Computed values

HSE06 predicts that C_O-Ti_Zr in baddeleyite (ZrO2) (charge +1, spin 1/2, on the O site with 3 Zr at a mean 2.09 Å, about C1 symmetry, nucleus: Ti with 1 C at 1.97 Å and 6 O at 1.98 to 2.28 Å, part of the defect, 1.97 Å from the atom with the most spin) (remark: transition-metal guests' couplings missed their lab check; this charge is never the stable one; much of the isotropic part may be the PAW potential's error; the orbital term is left out, and may be large) has a principal ⁴⁷Ti hyperfine value (smallest in size) of 1.57 MHz, a principal ⁴⁷Ti hyperfine value (middle in size) of -1.96 MHz, a principal ⁴⁷Ti hyperfine value (largest in size) of 7.19 MHz and a core-polarization part of the isotropic ⁴⁷Ti hyperfine coupling of 3.72 MHz.
HSE06 predicts that the point defect Co_Ti in anatase TiO2 in I41/amd (charge -1, spin 2, about Cs symmetry, nucleus: Ti with 6 O at 1.92 to 1.99 Å, 3.7 Å from the atom with the most spin) (remark: hardly checked against measurements for such a metal) has a principal ⁴⁷Ti hyperfine value (smallest in size) of -0.73 MHz, a principal ⁴⁷Ti hyperfine value (middle in size) of -0.86 MHz, a principal ⁴⁷Ti hyperfine value (largest in size) of -1.72 MHz and a core-polarization part of the isotropic ⁴⁷Ti hyperfine coupling of 0.27 MHz.